| compound | space group | theory | result |
|---|---|---|---|
| NaEu(C2O4)(SO3)·3H2O | P-1 | r2SCAN+rVV10 | elastic constant (C44) 24.7 GPa; elastic constant (C55) 9.7 GPa; elastic constant (C66) 10.3 GPa; elastic constant (C14) -1.0 GPa; elastic constant (C15) -1.9 GPa; elastic constant (C16) -0.7 GPa |
| AgPd6Zr | P4/mmm | r²SCAN | elastic constant (C11) 201 GPa; elastic constant (C12) 152 GPa; elastic constant (C13) 147 GPa; elastic constant (C33) 206 GPa; elastic constant (C44) 82.3 GPa; elastic constant (C66) 87.0 GPa |
| ZnInAlO4 | Cmcm | r²SCAN | elastic constant (C11) 271 GPa; elastic constant (C12) 86.2 GPa; elastic constant (C13) 80.9 GPa; elastic constant (C22) 324 GPa; elastic constant (C23) 167 GPa; elastic constant (C33) 347 GPa |
| Zn15Pt2La2 | R-3m | r²SCAN | elastic constant (C11) 170 GPa; elastic constant (C12) 62.3 GPa; elastic constant (C13) 59.7 GPa; elastic constant (C33) 151 GPa; elastic constant (C44) 37.2 GPa; elastic constant (C14) -1.2 GPa |